Simulation summary

monoclinic ZrO2 in P21/c, Ge on Zr's site next to Ta on Zr's site, charge 0, spin 1/2, about C1 symmetry, nucleus: Zr with 7 O at 2.05 to 2.28 Å, 3.65 Å from the atom with the most spin
functional: r²SCAN on HSE06 geometries
remark: hardly checked against measurements for such a metal; this charge is never the stable one; the isotropic part is numerically unsure by about 3 MHz; the isotropic part lacks core polarization; in a test radical the isotropic part was over 25% off the all-electron value
⁹¹Zr isotropic hyperfine coupling constant: -6.01 MHz

HZO in Pc, (H_i + Sc_Hf) complex, polar orthorhombic phase, Hf and Zr in alternate (001) planes, charge -1, spin 1/2, about C1 symmetry, nucleus: Zr with 7 O at 2.05 to 2.25 Å, 3.54 Å from the atom with the most spin
functional: r²SCAN on HSE06 geometries
remark: hardly checked against measurements for such a metal; this charge is never the stable one; much of the isotropic part may be the PAW potential's error; the isotropic part is numerically unsure by about 3 MHz; the orbital term is left out, and may be large; the isotropic part lacks core polarization; in a test radical the isotropic part was over 25% off the all-electron value
⁹¹Zr isotropic hyperfine coupling constant: -11.1 MHz